Computed values

## wurtzite AlN (space group P63mc), vacancy of N next to interstitial H
HSE06 results
remark: the atom fills the vacancy; shallow levels aren't counted
max. stable charge state: 2 e